## amorphous In-Ga-Zn oxide (In:Ga:Zn = 10:1:1), In atom (neighbours O at 2.11, 2.16, 2.17, 2.17 and 2.23 Å; H at 2.00 Å; nearest metal In at 3.19 Å; 2.0 Å from the defect) at an O vacancy holding two H (charge 0; as two H on metals; the missing O was bonded to 4 In; nearest metals In at 2.1 Å, In at 2.2 Å, In at 2.3 Å, In at 2.3 Å and In at 3.4 Å)
LAK on r²SCAN geometries results
remark: such values missed their lab check, which had only other elements; a learned potential made the glass
¹¹⁵In quadrupolar coupling constant C_Q: 76 MHz
quadrupolar asymmetry parameter η<sub>Q</sub>: 0.58

## a-In–Ga–Zn–O with cation ratio In:Ga:Zn = 5:1:6, In atom (bonded to 5 O; 3.74 Å from the defect) at an O vacancy (charge 0; the missing O was bonded to 1 In, 1 Ga and 1 Zn; nearest metals Zn at 1.5 Å, Ga at 1.7 Å, In at 2.7 Å, Zn at 3.2 Å and Zn at 3.4 Å)
HSE06 on r²SCAN geometries results
remark: such values missed their lab check, which had only other elements; a learned potential made the glass; it may ionize in a larger cell
¹¹⁵In quadrupolar coupling constant C_Q: -267 MHz

## InGaZnO<sub>4</sub> with an amorphous structure, In atom (bonded to 5 O; 2.84 Å from the defect) at interstitial H (charge +1; as a hydroxyl; nearest metals Zn at 2.5 Å, Zn at 2.5 Å, In at 2.6 Å, In at 2.8 Å and In at 3.1 Å)
LAK on r²SCAN geometries results
remark: such values missed their lab check, which had only other elements; a learned potential made the glass; includes a lasting rearrangement of the glass
¹¹⁵In quadrupolar coupling constant C_Q: 251 MHz

## a-In–Ga–Zn–O with cation ratio In:Ga:Zn = 3:1:2, In atom (bonded to 5 O; to 6 O without the defect; 2.26 Å from the defect) at an O vacancy holding one H (charge -1; as H on metal; the missing O was bonded to 2 In and 1 Ga; nearest metals In at 2.0 Å, In at 2.3 Å, Ga at 2.4 Å, Ga at 3.0 Å and Zn at 3.5 Å)
HSE06 on r²SCAN geometries results
remark: such values missed their lab check, which had only other elements; a learned potential made the glass; metals trap two of the electrons, and in HSE06 such forms are almost never as stable as charge +1
¹¹⁵In quadrupolar coupling constant C_Q: 337 MHz

## amorphous InZnO_x (In/Zn = 1/3), In atom (bonded to 6 O at 2.19 to 2.30 Å), defect-free, quenched sample 4
r²SCAN with semicore states results
remark: such values missed their lab check, which had only other elements; a learned potential made the glass
¹¹⁵In quadrupolar coupling constant C_Q: 154 MHz

## a-In–Ga–Zn–O with cation ratio In:Ga:Zn = 4:1:1, In atom (bonded to 5 O at 2.05 to 2.19 Å), defect-free, quenched sample 2
LAK on r²SCAN geometries results
remark: such values missed their lab check, which had only other elements; a learned potential made the glass; the sign means little, as η is near 1
¹¹⁵In quadrupolar coupling constant C_Q: 81 MHz

## a-In–Ga–Zn–O with cation ratio In:Ga:Zn = 4:2:3, In atom (bonded to 5 O; to 6 O without the defect; 2.51 Å from the defect) at an O vacancy holding one H (charge +1; as H on metal; the missing O was bonded to 1 In, 1 Ga and 2 Zn; nearest metals Zn at 1.8 Å, Zn at 2.1 Å, In at 2.5 Å, Ga at 2.9 Å and Zn at 3.4 Å)
DFT (r2SCAN) results
remark: such values missed their lab check, which had only other elements; a learned potential made the glass; the sign means little, as η is near 1
¹¹⁵In quadrupolar coupling constant C_Q: -167 MHz
quadrupolar asymmetry parameter η<sub>Q</sub>: 0.90

## amorphous InZnO_x (In/Zn = 1/1), In atom (bonded to 6 O at 2.13 to 2.28 Å), defect-free, quenched sample 4
HSE06 on r²SCAN geometries results
remark: such values missed their lab check, which had only other elements; a learned potential made the glass; the sign means little, as η is near 1
¹¹⁵In quadrupolar coupling constant C_Q: 94 MHz

## amorphous InZnO_x (In/Zn = 2/1), In atom (bonded to 6 O at 2.05 to 2.37 Å), defect-free, quenched sample 1
HSE06 on r²SCAN geometries results
remark: such values missed their lab check, which had only other elements; a learned potential made the glass; the sign means little, as η is near 1
¹¹⁵In quadrupolar coupling constant C_Q: 235 MHz

## a-In–Ga–Zn–O with cation ratio In:Ga:Zn = 1:3:2, In atom (bonded to 4 O and 1 H; to 5 O without the defect; 2.22 Å from the defect) at an O vacancy holding one H (charge +1; as H on metal; the missing O was bonded to 2 In and 1 Ga; nearest metals Ga at 1.8 Å, In at 2.1 Å, In at 2.2 Å, Ga at 3.1 Å and Ga at 3.2 Å)
DFT (r2SCAN) results
remark: such values missed their lab check, which had only other elements; a learned potential made the glass
¹¹⁵In quadrupolar coupling constant C_Q: 364 MHz
quadrupolar asymmetry parameter η<sub>Q</sub>: 0.74

## a-In–Ga–Zn–O with cation ratio In:Ga:Zn = 5:1:3, In atom (bonded to 6 O; to 5 O without the defect; 2.67 Å from the defect) at interstitial H (charge -1; as a hydroxyl; nearest metals Zn at 2.4 Å, In at 2.6 Å, Zn at 2.6 Å, In at 2.7 Å and Zn at 2.9 Å)
HSE06 on r²SCAN geometries results
remark: such values missed their lab check, which had only other elements; a learned potential made the glass; it may ionize in a larger cell; metals trap two of the electrons, and in HSE06 such forms are almost never as stable as charge +1; includes a lasting rearrangement of the glass; the sign means little, as η is near 1
¹¹⁵In quadrupolar coupling constant C_Q: -224 MHz

## amorphous InGaO_x (In/Ga = 1/1), In atom (bonded to 6 O; 3.69 Å from the defect) at interstitial H (charge -1; as H on metal; nearest metals Ga at 1.5 Å, In at 1.9 Å, In at 3.1 Å, Ga at 3.2 Å and Ga at 3.2 Å)
LAK on r²SCAN geometries results
remark: such values missed their lab check, which had only other elements; a learned potential made the glass; usually not the lowest form at this charge; the sign means little, as η is near 1
¹¹⁵In quadrupolar coupling constant C_Q: -200 MHz

## amorphous InGaO_x (In/Ga = 3/1), In atom (bonded to 6 O; 3.92 Å from the defect) at interstitial H (charge -1; as H on metal; nearest metals Ga at 1.5 Å, Ga at 3.0 Å, In at 3.0 Å, Ga at 3.1 Å and Ga at 3.2 Å)
LAK on r²SCAN geometries results
remark: such values missed their lab check, which had only other elements; a learned potential made the glass; usually not the lowest form at this charge; the sign means little, as η is near 1
¹¹⁵In quadrupolar coupling constant C_Q: 152 MHz

## amorphous InZnO_x (In/Zn = 5/1), In atom (bonded to 5 O at 2.08 to 2.24 Å) (the lower in coupling of 2 such), defect-free, quenched sample 2
DFT (r2SCAN) results
remark: such values missed their lab check, which had only other elements; a learned potential made the glass
¹¹⁵In quadrupolar coupling constant C_Q: 242 MHz
quadrupolar asymmetry parameter η<sub>Q</sub>: 0.46

## amorphous In-Zn oxide (In:Zn = 1:2), In atom (bonded to 5 O and 1 H; to 5 O without the defect; 2.20 Å from the defect) at interstitial H (charge -1; as H on metal; nearest metals Zn at 1.5 Å, In at 2.2 Å, Zn at 2.5 Å, In at 2.6 Å and Zn at 2.8 Å)
LAK on r²SCAN geometries results
remark: such values missed their lab check, which had only other elements; a learned potential made the glass; usually not the lowest form at this charge; includes a lasting rearrangement of the glass
¹¹⁵In quadrupolar coupling constant C_Q: 139 MHz

## a-In–Ga–Zn–O with cation ratio In:Ga:Zn = 2:1:1, In atom (bonded to 5 O and 1 H; to 6 O without the defect; 2.05 Å from the defect) at an O vacancy holding one H (charge -1; as H on metal; the missing O was bonded to 4 In; nearest metals In at 1.9 Å, In at 2.4 Å, In at 2.7 Å, In at 2.9 Å and In at 3.5 Å)
HSE06 on r²SCAN geometries results
remark: such values missed their lab check, which had only other elements; a learned potential made the glass; it may ionize in a larger cell; metals trap two of the electrons, and in HSE06 such forms are almost never as stable as charge +1
¹¹⁵In quadrupolar coupling constant C_Q: -277 MHz

## amorphous In2O3, In atom (bonded to 5 O; 2.14 Å from the defect) at an O vacancy (charge +2; the missing O was bonded to 4 In; nearest metals In at 2.1 Å, In at 2.2 Å, In at 2.3 Å, In at 2.7 Å and In at 3.5 Å)
HSE06 on r²SCAN geometries results
remark: such values missed their lab check, which had only other elements; a learned potential made the glass; the structure isn't a minimum in HSE06; includes a lasting rearrangement of the glass
¹¹⁵In quadrupolar coupling constant C_Q: -187 MHz

## a-In–Ga–Zn–O with cation ratio In:Ga:Zn = 2:2:1, In atom (bonded to 6 O at 2.09 to 2.44 Å), defect-free, quenched sample 7
DFT (r2SCAN) results
remark: such values missed their lab check, which had only other elements; a learned potential made the glass
¹¹⁵In quadrupolar coupling constant C_Q: -240 MHz
quadrupolar asymmetry parameter η<sub>Q</sub>: 0.69

## a-In–Ga–Zn–O with cation ratio In:Ga:Zn = 1:1:4, In atom (with a share of the trapped electrons; neighbours O at 2.16, 2.24 and 2.33 Å; nearest metal Zn at 2.65 Å; 4.11 Å from the defect) at an O vacancy holding one H (charge -1; as H on metal; the missing O was bonded to 1 Ga and 3 Zn; nearest metals Ga at 1.7 Å, Zn at 2.0 Å, Zn at 2.5 Å, Zn at 2.6 Å and Zn at 3.3 Å)
LAK on r²SCAN geometries results
remark: such values missed their lab check, which had only other elements; a learned potential made the glass; it may ionize in a larger cell; metals trap two of the electrons, and in HSE06 such forms are almost never as stable as charge +1; includes a lasting rearrangement of the glass
¹¹⁵In quadrupolar coupling constant C_Q: -382 MHz
quadrupolar asymmetry parameter η<sub>Q</sub>: 0.13

## amorphous In-Ga-Zn oxide (In:Ga:Zn = 2:1:2), In atom (bonded to 5 O at 2.07 to 2.20 Å), defect-free, quenched sample 4
DFT (r2SCAN) results
remark: such values missed their lab check, which had only other elements; a learned potential made the glass
¹¹⁵In quadrupolar coupling constant C_Q: -137 MHz
quadrupolar asymmetry parameter η<sub>Q</sub>: 0.21

## amorphous InGaO_x (In/Ga = 1/5), In atom (bonded to 6 O; 3.26 Å from the defect) at an O vacancy (charge +2; the missing O was bonded to 2 In and 2 Ga; nearest metals Ga at 2.0 Å, In at 2.4 Å, In at 3.0 Å, Ga at 3.1 Å and In at 3.3 Å)
LAK on r²SCAN geometries results
remark: such values missed their lab check, which had only other elements; a learned potential made the glass; includes a lasting rearrangement of the glass
¹¹⁵In quadrupolar coupling constant C_Q: -349 MHz

## a-In–Ga–Zn–O with cation ratio In:Ga:Zn = 2:1:3, In atom (bonded to 5 O; to 6 O without the defect; 2.52 Å from the defect) at interstitial H (charge -1; as H on metal; nearest metals In at 1.8 Å, In at 2.5 Å, In at 2.9 Å, In at 3.2 Å and Zn at 3.3 Å)
HSE06 on r²SCAN geometries results
remark: such values missed their lab check, which had only other elements; a learned potential made the glass; usually not the lowest form at this charge
¹¹⁵In quadrupolar coupling constant C_Q: -259 MHz